Hg4Pt (Im-3m) by GGA-PBEsol -> DOS near EF (about ±0.2 eV) 0.203 states/eV per atom
γ-TiCu (P4/nmm), at 8 GPa by GGA-PBEsol -> DOS near EF (about ±0.2 eV) 0.585 states/eV per atom, mean Fermi speed 3.917 10⁵ m/s
Sn2NbS6 (P-3m1), at 2 GPa by DFT-LDA -> DOS near EF (about ±0.2 eV) 0.279 states/eV per atom
VNb4C5 (R-3m), +1% (11-20) biaxial strain by BLYP -> DOS near EF (about ±0.2 eV) 0.443 states/eV per atom
ordered Ta0.4Nb0.6N (R-3m), at 20 GPa by PW91 -> DOS near EF (about ±0.2 eV) 0.429 states/eV per atom
AlAg (P-6m2) by GGA-PBEsol -> DOS near EF (about ±0.2 eV) 0.241 states/eV per atom, mean Fermi speed 9.846 10⁵ m/s
In3Ag3Sb2 (Pmm2), at 4 GPa by LAK -> DOS near EF (about ±0.2 eV) 0.402 states/eV per atom
Mg2Li (P-3m1), [11-20] axis strained by +2.25%, remaining dimensions unchanged by GGA-PBEsol -> DOS near EF (about ±0.2 eV) 0.435 states/eV per atom, ΔE vs. the undeformed cell 1.563 meV/atom, longitudinal stress in uniaxial tension (+) or compression (−) 0.928 GPa
ordered Zr0.2Ti0.8N (Immm) by LAK -> DOS near EF (about ±0.2 eV) 0.414 states/eV per atom
TiPbCSn (P3m1), at 2 GPa by GGA-PBEsol -> DOS near EF (about ±0.2 eV) 0.751 states/eV per atom, spin polarization near EF -1.73 %, maximum site-projected spin moment 0.636 μB
Pt2Ir2GeSi3 (Pm), -1% (001) biaxial strain by GGA-PBE -> DOS near EF (about ±0.2 eV) 0.152 states/eV per atom, ΔE vs. the undeformed cell 3.203 meV/atom, average of the two in-plane principal stresses (tension taken as positive) -3.324 GPa
Hg3Sr3As2P (P-6) by PBEsol+D3(BJ) -> DOS near EF (about ±0.2 eV) 0.384 states/eV per atom
ZrBa2Te4 (I4/mmm) by WC (remark: doubtful) -> DOS near EF (about ±0.2 eV) 0.139 states/eV per atom
W by rVV10 -> DOS near EF (about ±0.2 eV) 0.447 states/eV per atom, mean Fermi speed 7.791 10⁵ m/s
ordered Sn0.5Ge0.2Si0.3 (R3m) by r²SCAN+rVV10 -> DOS near EF (about ±0.2 eV) 0.089 states/eV per atom
W3GeSi5 (Imm2) by DFT-LDA (remark: doubtful) -> DOS near EF (about ±0.2 eV) 0.116 states/eV per atom